Calculated properties

amorphous InGaZnO4 of low density (4.75 g/cm³), In atom (bonded to 5 O; 3.90 Å from the defect) at an O vacancy holding one H (charge -1; as H on metal; the missing O was bonded to 1 Ga and 3 Zn; nearest metals Ga at 1.7 Å, Zn at 1.8 Å, Zn at 2.1 Å, Ga at 3.7 Å and In at 3.7 Å) / LAK on r²SCAN geometries (remark: such values missed their lab check, which had only other elements; a learned potential made the glass; it may ionize in a larger cell; metals trap two of the electrons, and in HSE06 such forms are almost never as stable as charge +1) / QCC C_Q for In-115: -263 MHz